First-principles data

compound & symmetry & case & theory & remark & result \\
\hline
B20 PtAl & - & +2.4% [111] uniaxial strain & MACE-MPA-0 (machine-learned potential) & without LO-TO splitting & maximum zone-center phonon frequency (no LO-TO splitting) 300 cm^-1 \\
BaTiN2 & #129 & - & PET-OMAD-S (machine-learned potential) & - & VRH shear modulus G 48.68 GPa; modulus of elasticity (Hill average) 126.7 GPa; c$_{11}$ 173.9 GPa; c$_{12}$ 135.2 GPa; c$_{13}$ 63.89 GPa; c$_{33}$ 128.9 GPa \\